Simulation summary

| compound | case | method | remark | binding energy E$_{b}$ of the carbon 1s level with respect to the vacuum level of the surface without adsorbates (calibrated to one measured line) [eV] |
|---|---|---|---|---|
| hydroxylated (001) face of monoclinic-phase HfO$_{2}$ bearing 7.6 bridging OH groups per square nanometer | C atom (in C12H29N3Ta; bonded to N and 3 C) of the adsorbed product of the step O-H* + Ta(NtBu)(NEt2)3 → O-Ta(NtBu)(NEt2)2* + HNEt2, adsorbed at an areal density of 0.95/nm² | PBEsol ΔSCF on r2SCAN+rVV10 geometries | its lab check passed, but had no case like this; the product may have lower forms | 290.70 |
| α-cristobalite SiO2(101) with 4.9 single silanols per nm² | C atom (in a molecule with no bond to the surface; bonded to 3 H and C; one of 4 alike) of intact adsorbed Ni(acac)2, coverage 0.61 per nm² | r2SCAN ΔSCF on r2SCAN+rVV10 geometries | its lab check passed, but had no case like this | 290.78 |